Simulation summary

With PBEsol, we obtain for neutral Mg on the Ga site (Mg_Ga) in MgLaGa2Al (I-4m2, tetragonal) (relative to the pure elements, supercell of 25 atoms) an E_f of 1.10 eV.

With PBEsol, we obtain for a (010)-oriented Ba4SbS2 surface (Cmcm, orthorhombic) (film thickness 14.6 Å) a vacuum work function of 2.15 eV.

Calculations on In4Sb4SeS3 (Cm) with r2SCAN+D3(BJ) yield a heat of formation of -0.45 eV per atom.

Calculations on a (010)-oriented InBiS2 surface (C2/m, monoclinic) (film thickness 7.4 Å) with r²SCAN yield a mean nearest-neighbour (NN) spacing of 2.582 angstrom, a separation of the film's two opposite outermost atomic planes of 6.048 angstrom and a shortest interatomic contact of 2.476 angstrom.